formula & space group & system & lab value & method & remark & result \\
\hline
orthorhombic TaMo₃Se₈ & Pmm2, orthorhombic & chlorine-for-selenium substitution (Cl_Se) (site 3 of 4), 1 in 16 & - & GFN1-xTB (tight binding) & doubtful: the cells may differ in a second way, such as a distortion that only some of them made, so their differences needn't come from the stated change & density of states within about 0.4 eV of the Fermi energy 0.314 states/eV per atom \\
monoclinic Sc₃AlO₆ & C2/m, monoclinic & zirconium-for-scandium substitution (Zr_Sc) (5-fold site), 1 in 12 & - & PBEsol & - & energy of substitution 1.8 eV \\
Hf4Zr8AgAu3 & I4/mmm & - & - & r2SCAN & - & density of states within about 0.4 eV of the Fermi energy 0.820 states/eV per atom; E_mix (ref. HfZr₂Ag and HfZr₂Au, both P4/mmm) -1.373 meV per atom \\
trigonal Nb₃MoCo₈ & P3m1, trigonal & copper-for-cobalt substitution (Cu_Co) (site 4 of 4), 4.17% Cu & - & HSE06 & doubtful: the cell isn't fully relaxed & density of states within about 0.4 eV of the Fermi energy 0.448 states/eV per atom; spin polarization P close to the Fermi level 7.21 %; total spin magnetic moment of the cell 53.95 μB; maximum local spin moment 2.244 μB \\
rhombohedral AgAl₆ & R3̄m, rhombohedral & neutral aluminum vacancy defect (Vac_Al) (site 3 of 3), 28-atom cell & - & PBEsol & - & density of states within about 0.4 eV of the Fermi energy 0.364 states/eV per atom \\
Zr2Si & P-62m & - & Zr2Si (tetragonal, I4/mcm): band gap = 0 eV (metallic, no gap) & HSE06 & - & theoretical band gap 0.0 eV \\
rhombohedral K₃Cu₃P₂ & R3̄m, rhombohedral & neutral copper vacancy defect (Vac_Cu), 32-atom cell & - & PBEsol & doubtful & total spin magnetic moment of the cell 0.400 μB; maximum local spin moment 0.045 μB \\
Mo2Pd3 & - & (001) film, about 10 Å thick ({100} on the underlying cubic axes), with Ag for the outermost Pd & - & vdW-DF3-opt1 & - & density of states within about 0.2 eV of the Fermi energy 1.006 states/eV per atom \\
cubic IrSbTe(001) & P2₁3, cubic & 9.6 Å film & - & TASK & - & VBM depth below vacuum 4.7 eV \\
hexagonal YHBrI & P6̄m2, hexagonal & lanthanum-for-yttrium substitution (La_Y) (site 2 of 2), 1 in 8 & - & r²SCAN+D3(BJ) & - & cell parameter a 3.935 Å; unit-cell parameter c 14.77 Å; average distance from the dopant site to its 3 nearest neighbors 2.358 Å; volume change per atom 1.648 % \\
Cd4MnSe4Te & I-4 & neutral Te-on-Se antisite, 30-atom cell & - & r²SCAN+rVV10 & - & theoretical largest Eg near the Fermi energy 0.899 eV; theoretical E_LUMO − E_HOMO 0.899 eV \\
langasite-type Ca₃Al₃Si₂TaO₁₄ & - & cadmium-for-aluminum substitution (Cd_Al), 1 in 9 & - & PBEsol & - & energy of substitution 7.4 eV \\
trigonal La₃Pd₂CuAl₃ & P31m, trigonal & zirconium-for-lanthanum substitution (Zr_La), 1 in 9 & - & HSE06 & - & density of states within about 0.4 eV of the Fermi energy 0.435 states/eV per atom \\
Ba3In2Bi4 & C2/m & - & - & r²SCAN+SOC & doubtful: it includes the strain energy of another functional's geometry & enthalpy of formation -0.8 eV per atom \\
monoclinic ordered Si₀.₅Sn₀.₅ & Pm, monoclinic & bismuth-for-tin substitution (Bi_Sn) (site 3 of 6), 1 in 12 & - & r²SCAN+SOC & - & theoretical E_LUMO − E_HOMO 0.000 eV \\
L21 CeCu₂In & - & gold-for-copper substitution (Au_Cu), 1 in 16 & - & r2SCAN & doubtful: it includes the strain energy of another functional's geometry & energy of substitution -0.7 eV \\